First-principles data

r2SCAN+rVV10 with HSE06 band edges gives the CdSiAs2 (110)/Si (111) heterojunction a valence offset (film less substrate) of -0.437 eV and a conduction offset (film less substrate) of -0.0990 eV.

r2SCAN+rVV10 with HSE06 band edges predicts that the K3P (10-10)/GaAs (110) heterojunction has a valence offset (film less substrate) of 0.177 eV and a conduction offset (film less substrate) of -0.256 eV.

r2SCAN+rVV10 with HSE06 band edges predicts that the GdAlO3 (001)/Hf2N2S (01-11) heterojunction (remark: 4f levels left out) has a valence offset (film less substrate) of -3.09 eV and a conduction offset (film less substrate) of 2.00 eV.

r2SCAN+rVV10 with HSE06 band edges predicts that the La2O2Te (103)/InAs (110) heterojunction has a valence offset (film less substrate) of -0.263 eV and a conduction offset (film less substrate) of 2.06 eV.

r2SCAN+rVV10 with HSE06 band edges gives the RbLaO2 (10-14)/Pr2O2S (01-11) heterojunction (remark: 4f levels left out) a valence offset (film less substrate) of -0.544 eV and a conduction offset (film less substrate) of 0.326 eV.

r2SCAN+rVV10 with HSE06 band edges gives the Ga3PO7 (11-20)/Si (111) heterojunction a valence offset (film less substrate) of -3.22 eV and a conduction offset (film less substrate) of 1.13 eV.

r2SCAN+rVV10 with HSE06 band edges gives the LiB3O5 (100)/Ba3W2O9 (01-12) heterojunction a valence offset (film less substrate) of -0.0515 eV and a conduction offset (film less substrate) of 3.44 eV.

r2SCAN+rVV10 with HSE06 band edges gives Fm-3m ZrO2(110) on F-43m BeTe(110) a valence offset (film less substrate) of -2.82 eV and a conduction offset (film less substrate) of -0.206 eV.

r2SCAN+rVV10 with HSE06 band edges predicts that R-3m KSmS2(10-14) on P42/mnm MgF2(100) (remark: 4f levels left out) has a valence offset (film less substrate) of 5.39 eV and a conduction offset (film less substrate) of -1.15 eV.

r2SCAN+rVV10 with HSE06 band edges gives the CuBr (100)/ZnGa2O4 (100) heterojunction, coincidence cell 2 a valence offset (film less substrate) of 3.62 eV and a conduction offset (film less substrate) of 1.39 eV.

r2SCAN+rVV10 with HSE06 band edges gives F-43m SiGe(110) on Ia-3 Y2O3(110) a valence offset (film less substrate) of 3.66 eV and a conduction offset (film less substrate) of -1.02 eV.

r2SCAN+rVV10 with HSE06 band edges predicts that the RbLaO2 (0001)/CaBr2 (010) heterojunction, coincidence cell 2 has a valence offset (film less substrate) of 4.73 eV and a conduction offset (film less substrate) of 3.59 eV.